Calculated properties

A (11-20)-oriented surface of InGaN2 (P3m1) (6.7 Å thick layer) was studied in RPBE, where its E_vac − E_VBM equals 5.20 eV.

Within r2SCAN+rVV10, a (11-20)-oriented surface of MgZnO2 (P3m1) (8.2 Å thick layer) is found to have an E_vac − E_VBM of 5.85 eV.

A sheet of WSeS was studied in PBE (remark: doubtful), where its E_vac − E_VBM equals 5.48 eV.

Within HSE06@PBE, an atomically thin sheet of InGaSe2 (P-3m1) (1-layer-thick film) (remark: doubtful) is found to have an E_vac − E_VBM of 6.31 eV.

Within PBE+D3(BJ), a (0001)-oriented surface of SnGe (R-3m) (H-capped slab of thickness 7.1 Å) is found to have an E_vac − E_VBM of 4.68 eV.

A (11-20)-oriented surface of MgCdZn3Se5 (R3m) (8.2 Å thick layer) was studied in PBEsol, where its E_vac − E_VBM equals 5.86 eV.

The (110) surface of LuNbO4 (I41/amd) (5.0 Å film) was studied in HSE06@PBE, where its E_vac − E_VBM equals 8.71 eV.

A (010)-oriented surface of Ga3As2Sb (Imm2) (12.3 Å thick layer) was studied in PBEsol+D3(BJ), where its E_vac − E_VBM equals 4.51 eV.